First-principles data

With r2SCAN meta-GGA, we obtain for the (112) surface of orthorhombic TiNiSi (Pnma) (no spin) a γ_surf of 2.37 J m-2.
Calculations on a (10-12)-oriented surface of Co3Ru (No. 187) with r2SCAN meta-GGA yield a γ_surf of 2.40 J m-2.